DFT results

Si-site C complexed with H in the vicinity of the Si(001)–Si4O5N2 interface, 3.5 Å into the Si from interface 1
functional: TASK
remark: one site in one model; one charge is only metastable; the same calculation in HSE06 missed its lab check
thermodynamic transition level ε(+1/0) relative to the Si valence band maximum: -0.02 eV

amorphous In-Zn-O with In:Zn = 1:5, O atom (bonded to 4 Zn; 3.84 Å from the defect) at interstitial H (charge +1; as a hydroxyl; nearest metals Zn at 2.2 Å, Zn at 2.4 Å, Zn at 2.6 Å, Zn at 2.7 Å and In at 2.8 Å)
functional: r2SCAN
remark: not checked against measurements; a learned potential made the glass; without the cell's charged background, about 0.2 eV higher per unit of positive charge; with the core hole its sign may differ
ΔEB(O 1s, initial state) with respect to the pristine-film O average: -0.12 eV
O 1s binding energy shift without final-state effects, relative to the same atom in the absence of the defect: 0.06 eV

OH-terminated α-cristobalite SiO2(101), 4.9 single SiOH/nm², reaction O-La(C5H5)2* + O3 → O-La(C5H5)(C5H5O3)* (oxidant's insertion; following O-H* + LaCp3 → O-La(C5H5)2* + CpH; the grafted La is bonded to two O and two OH of the surface), 1.63 nm² cell
functional: HSE06-D3(BJ)//r2SCAN+rVV10
remark: not checked against measurements; one determinant describes ozone poorly; other bonds change too
barrier height with respect to an intermediate: 0.86 eV
apparent activation energy (TS relative to the separated reactants): 0.05 eV
reverse barrier from an intermediate: 1.05 eV

CO(ads) on (Al,Rh)-terminated RhAl(110) with Cl preadsorbed at 4.0 nm⁻², 1.01 nm² cell
functional: rev-vdW-DF2
shortest adsorbate-to-substrate C–Rh bond distance: 1.89 Å
d_C–O of the adsorbed species: 1.15 Å

Mg diffusion along the Σ11 (113)[1-10] symmetric tilt grain boundary in fcc Rh
functional: PBEsol
remark: the same calculation in r2SCAN missed its lab check
Ea along [1-10], with any defect formation energy included: 2.66 eV
Ea along [33-2], with any defect formation energy included: 3.53 eV
minimum activation energy over directions, referenced to bulk diffusion: -1.26 eV
ΔQ + E_seg for the direction of lowest activation energy, with ΔQ = Qgb − Q_bulk: -1.49 eV

CaF2 (Fm-3m), In migration by the interstitial mechanism, path: the lowest for long-range travel, charge +1
functional: PBEsol
remark: depends on the cell's size; a rival form or path lies close; not checked against measurements
volume of migration, defined as +∂Em/∂p: -0.7 Å3
lowest slope of migration energy vs. tensile biaxial strain in the (001) plane among hop orientations: -38 meV/%
dE_m/dε for in-plane biaxial strain, (001) plane (ε > 0 in tension, max. over orientations): 30 meV/%
lower limit over orientations of the slope of hopping barrier versus tensile strain, uniaxial loading along [110]: -109 meV/%
(∂Em/∂ε)_max over orientations, uniaxial stress along [110], tension positive: 89 meV/%

H transfer to the surface (Si3H8* → SiH3SiHSiH3* + H*) on the Si-terminated NbSi2(10-12) slab with a preadsorbed F layer of 16.3 atoms nm⁻², 1.53 nm² cell
functional: RPBE//rev-vdW-DF2
remark: the layer has a lower arrangement that the search missed; the surface itself rearranges; counts from the reactant's rearranged layer; may include a further rebuilding of the surface; it binds differently on the clean surface
change in apparent activation energy relative to the clean surface, both measured from the gas phase: 1.78 eV

polar orthorhombic (Pca21) Hf0.5Zr0.5O2 with Sn on 6.25% of the cation sites, (111) film at -2% biaxial strain, one quasi-random Hf15Zr15Sn2O64 cell, uniform polarization reversal with oxygen crossing the cation planes, through Pbcm
functional: r2SCAN+rVV10
remark: not checked against measurements
ΔEsw (switching barrier): 130.1 meV per formula unit
energy of the switched state referenced to the as-built state, dopants staying on the same sites: -2.4 meV per formula unit
½ΔP on switching, c-axis component: 66.4 μC/cm2
spontaneous polarisation normal to the film surface, Ps,⊥: 39.6 μC/cm2

4H-silicon carbide, As replacing Si next to vanadium replacing Si, in its lowest form at each charge
functional: HSE06
remark: not checked against measurements
minimum principal component of the elastic dipole tensor, charge state +1, Fermi level at the valence band maximum (positive for expansion): 2.9 eV
middle eigenvalue of the elastic dipole tensor, charge state +1, EF at the valence band maximum (positive for lattice expansion): 9.7 eV
elastic dipole tensor, max. principal value (q = +1, EF at VBM, > 0 for expansion): 11.6 eV

amorphous oxide with a metal composition of In:Ga:Zn = 10:1:1, O atom (bonded to 4 In; 3.48 Å from the defect) at interstitial H (charge +1; as a hydroxyl; nearest metals In at 2.7 Å, In at 2.7 Å, In at 2.7 Å, In at 3.2 Å and In at 3.2 Å)
functional: HSE06 on r2SCAN geometries
remark: such values missed their lab check; a learned potential made the glass; the structure isn't a minimum in HSE06
nuclear quadrupole coupling constant C_Q of ¹⁷O: 2.66 MHz

the aqueous oxidation of the Si-H bond of Si(OSiH3)2(SiH3)-H (a cluster model of silicon's native oxide) by H2O2 with HCl, 3 further explicit waters, etchant at 1 mol/L, its parts already together, one-step oxidation
functional: LC-ωPBE-D3(BJ)/SMD//B3LYP-D4
remark: this method missed its lab check
relative Gibbs energy of the pre-reactive complex (25 °C, separated reactants as zero): 34.9 kJ/mol
GTS − ΣG(isolated reactants) (25 °C, Si-O and H-O formed, Si-H and O-O cleaved, 2 H transferred): 144.8 kJ/mol
free energy of the product complex with respect to the isolated reactants at 25 °C: -444.2 kJ/mol

In monovacancy near the interface of Al2O3-capped, As-terminated In0.5Ga0.5As(001), 5.4 Å into the In0.5Ga0.5As from interface 2, the lower As-terminated (001) face of In0.5Ga0.5As against Al2O3, at a site bonded to 4 As
functional: TASK
remark: one site in one model; one charge is only metastable; the defect moves or rebonds away from this site; the same calculation in HSE06 missed its lab check
trap energy ET − EV for the +3/+2 transition, with respect to the In0.5Ga0.5As valence band: -0.35 eV
trap energy ET − EV for the +3/+1 transition, with respect to the In0.5Ga0.5As valence band: -0.36 eV
trap energy ET − EV for the +2/+1 transition, with respect to the In0.5Ga0.5As valence band: -0.36 eV

titanium disilicide (No. 70), vacancy-mediated Cd diffusion, on Si's site, paired with a vacancy of Si, axes a < b < c
functional: r2SCAN
remark: not checked against measurements; activation energies built on it missed their lab check
migration barrier within the (001) plane: 0.99 eV
upper limit on the migration energy for diffusion in all three dimensions: 1.26 eV
peak energy of the highest impurity–vacancy exchange step, measured from the most strongly bound impurity–vacancy pair: 0.97 eV

HfO2 on Si(001), O atom (bonded to 3 Hf at 2.00 to 2.12 Å; 2.6 Å from the defect's centre; 3.8 Å into the amorphous HfO2 from the interface) at an O vacancy (charge 0; 3.2 Å into the amorphous HfO2 from the interface) in a stack
functional: PBEsol ΔSCF on HSE06 geometries
remark: atoms' shifts narrowly missed their lab check; one small model of the interface
XPS binding-energy shift of O 1s from the same atom's defect-free value: -0.02 eV
initial-state component of the O 1s CLS vs. the same atom in the defect-free cell: 0.10 eV
O 1s chemical shift due to final-state effects, relative to the same atom in the defect-free system: -0.12 eV

HfN (Fm-3m), free-standing 1.05 nm diameter [110] nanowire, 24 atoms per repeat, as Hf12N12, 300 K, current along the wire
functional: RPBE on rescaled r2SCAN geometries
remark: not checked against measurements
ballistic Landauer conductance at μ − EF = -0.2 eV: 4.88 G₀
ballistic Landauer conductance at μ − EF = -0.1 eV: 4.91 G₀
ballistic Landauer conductance at μ − EF = +0.1 eV: 4.72 G₀
ballistic Landauer conductance at μ − EF = +0.2 eV: 4.75 G₀

amorphous In-Ga-Zn oxide (In:Ga:Zn = 3:2:1), O atom (bonded to 2 In, 1 Ga and 1 Zn; 2.86 Å from the defect) at an O vacancy (charge +2; the missing O was bonded to 2 In, 1 Ga and 1 Zn; nearest metals In at 2.4 Å, In at 2.5 Å, Ga at 2.6 Å, Zn at 2.9 Å and Zn at 3.0 Å)
functional: HSE06 on r2SCAN geometries
remark: such values missed their lab check; a learned potential made the glass
nuclear quadrupole coupling constant C_Q of ¹⁷O: -2.36 MHz